DFT results

Within DFT (r2SCAN), Co diffusion along the Σ7 (21-30)[0001] symmetric tilt grain boundary in hcp Ru (remark: this method missed its lab check) is found to have a segregation energy from its most stable site in bulk Ru (negative if bound) of -0.58 eV.

Within DFT (r2SCAN), Mo diffusion along the coincidence interface of Ru(0001) with Si-terminated 3C-SiC(111) (commensurate 4:3 interface supercell, rotated 30°, SiC strained 1.4%/1.4%) (remark: this method missed its lab check; an idealized interface) is found to have a segregation energy from its most stable site in bulk Ru (negative if bound) of -0.43 eV.